Simulation summary

crystal	case	theory	remark	result
α-cristobalite SiO₂(101) slab with single (Q3) silanols at a coverage of 4.9 nm⁻²	N atom (in a molecule with no bond to the surface; bonded to H and 2 C; donating an H bond to O) of intact adsorbed imidazole, adsorbed at a surface density of 0.61 × 10¹⁴ per cm²	r2SCAN+rVV10	-	d_N-H 1.02 Å; distance from N to its nearest bonded C neighbour 1.35 Å; longest N–C bond 1.37 Å; donated H-bond length (H···O) 1.95 Å; perpendicular height above the outermost heavy atom of the adsorbate-free substrate 1.5 Å
antiparallel heterobilayer of PtS₂ on HfS₂ undergoing interlayer sliding from AbC AcB to AbC BaC	registry given bottom first, anions in caps, strained to a shared lattice constant a	DFT-LDA	not checked against measurements	peak interlayer shear stress (out of AbC AcB stacking) 458 MPa
gas-phase reaction CoCl2(NMe3) → CoCl2 + NMe3	-	PBE0-D3(BJ)	this method missed its lab check	enthalpy of bond dissociation at 298 K 119.6 kJ/mol; reaction entropy ΔSr (298 K, 1 bar) 136 J/(mol K)
three-coordinated Si defect (2 × N, 1 × O neighbors) near the interface of Si(001) with Si₄O₅N₂	4.1 Å into the amorphous Si4O5N2 from interface 1, total charge 0, reaction: Si-H + H′2 → Si-H′ + HH′	RPBE	one path at one site in one model; not checked against measurements	activation barrier in the forward direction 1.87 eV; Ea,rev 3.09 eV; reaction energy, ΔE -1.21 eV
gas-phase electron-impact dissociative ionization GaCl₂(NSi₂H₆) + e⁻ → NSi₂H₆⁺ (rearranged) + GaCl₂ + 2e⁻	-	ωB97M-V//ωB97X-D3(BJ)	not checked against measurements	reaction threshold energy from thermochemistry at 0 K 9.63 eV
fcc Cu(111) with one substitutional Si atom per cell in its top layer	in-plane cell area 89 Å²	LAK + Boltzmann transport	the same calculation in r2SCAN missed its lab check	1 - p (0 for a specular surface) 0.458; excess resistivity × film thickness per surface, thick-film limit 5.38 μΩ cm nm; defect cross-section for diffuse scattering 22.6 Å²; rise in ρd above the clean-surface value, normalised to one defect per nm² 2.66 μΩ cm nm
the reaction CH3CHCHC(CH3)O* → CH3CCHC(CH3)O* + H* on Al-terminated θ-CuAl2(001)	-	harmonic transition-state theory on rev-vdW-DF2	this method missed its lab check on barriers	base-10 logarithm of the forward reaction rate constant in s⁻¹ at 200 °C 2.5; base-10 logarithm of the forward reaction rate constant in s⁻¹ at 300 °C 4.3; base-10 logarithm of the forward reaction rate constant in s⁻¹ at 400 °C 5.6; log10 of the reverse reaction rate per site in s⁻¹ at unit coverages and 300 °C 5.4; log10 of the reaction probability per incident gas molecule at 300 °C 0.0
near-interface Si dangling-bond defect backed by one Si and two O in SiO₂ on Si(110)	1.4 Å into the amorphous SiO2 from interface 1, total charge 0, reaction: Si-H → bare Si + H on a nearby anion	r2SCAN + transition-state theory with a kT/h prefactor	one path at one site in one model; the same calculation in HSE06 missed its lab check	common logarithm of the forward rate coefficient in s⁻¹, with zero-point correction, at 125 °C -29.2; common logarithm of the forward rate coefficient in s⁻¹, with zero-point correction, at 400 °C -11.8; common logarithm of the zero-point-corrected back-reaction rate in s⁻¹ at 125 °C 4.6; common logarithm of the zero-point-corrected back-reaction rate in s⁻¹ at 400 °C 8.2
single gas-phase pair of neutral Sb and Pb atoms	spin treatment: unrestricted, state: lowest found	scalar-relativistic r2SCAN	-	2M_S at R = 1 Å 1; 2M_S at R = 1.1 Å 1; 2M_S at R = 1.2 Å 1; 2M_S at R = 1.3 Å 1; 2M_S at R = 1.4 Å 1; 2M_S at R = 1.5 Å 1
In-Ga-Zn oxide (amorphous, 2:1:3 metal atomic ratio)	defect-free, melt-quenched sample 2	r2SCAN ΔSCF	such values missed their lab check; a learned potential made the glass	Δ[EB(O 1s) − EB(In 3d)] (mean binding energies, relative to crystalline In₂O₃) 0.03 eV; offset of the mean oxygen 1s minus gallium 2p binding-energy difference from the crystalline beta-Ga₂O₃ value -0.34 eV; Δ[EB(O 1s) − EB(Zn 2p)] (mean binding energies, relative to crystalline ZnO) -0.31 eV
single gas-phase pair of neutral Na and Kr atoms	spin treatment: unrestricted, state: lowest found	scalar-relativistic r2SCAN	-	⟨S²⟩(R = 0.2 Å) 3.75; ⟨S²⟩(R = 0.25 Å) 3.75; ⟨S²⟩(R = 0.3 Å) 3.75; ⟨S²⟩(R = 0.35 Å) 0.75; ⟨S²⟩(R = 0.4 Å) 0.75; ⟨S²⟩(R = 0.45 Å) 0.75
amorphous In-Zn oxide (In:Zn = 5:1)	In atom (bonded to 5 O; 2.72 Å from the defect) at interstitial H (charge -1; as a hydroxyl; nearest metals In at 2.4 Å, In at 2.7 Å, In at 2.7 Å, In at 2.7 Å and In at 2.8 Å)	HSE06 on r2SCAN geometries	such values missed their lab check, which had only other elements; a learned potential made the glass; it may ionize in a larger cell; metals trap two of the electrons, and in HSE06 such forms are almost never as stable as charge +1	¹¹⁵In C_Q 173 MHz